Computed values

orthorhombic tellurium(IV) fluoride (TeF4) (P2_12_12_1); diffusion Monte Carlo on cohesion (with LDA's fixed nodes, against r2SCAN+rVV10); diffusion Monte Carlo correction to the cohesive energy -0.28 eV per atom
tetragonal LaRu2Ge2 (I4/mmm); r2SCAN+DMFT at 600 K with a fixed double counting; minimum of the magnetic-ion character at the VBM and at the CBM (DMFT, 0 if gapless or if the gap is set by a wide band) 0.00 %
orthorhombic yttrium monoaluminate; r2SCAN; theoretical hydrostatic band-gap deformation potential (∂E_g/∂ ln V) -1.58 eV; pressure coefficient of the energy gap (dE_g/dp) 7.6 meV per GPa; theoretical direct-gap volume deformation potential a_V -1.21 eV
3C-aluminium nitride, (1 1 0) facet; r2SCAN; IP 5.8 eV [expt.: AlN (P63mc): ionisation energy 9.5 eV (air-exposed epitaxial film, unchanged after sputter and anneal, synchrotron ARUPS)]
monoclinic CsBaPO4 (P2_1/m); r2SCAN; net magnetization 0.0 Bohr magnetons per atom
monoclinic Sr3Ni3Ga4 (C2/m), double counting: fixed, bands: r2scan, kelvin: 600; r2SCAN+DMFT at 600 K with a fixed double counting, paramagnetic; DMFT spectral gap in the paramagnetic state 0.0 eV; effective mass enhancement from dynamical mean-field theory 1.15; coefficient of the T-linear electronic heat capacity per formula unit in DMFT 16.4 mJ/(mol K²); largest screened local moment along one axis from paramagnetic DMFT 0.07 μ_B; largest equal-time local moment along one axis in DMFT 0.95 μ_B
B20 manganese silicide; r2SCAN; shear modulus G 107 GPa; modulus of elasticity 269 GPa
orthorhombic Na2MgCl4 (Pbam); HSE06; theoretical direct gap E_g^dir 6.51 eV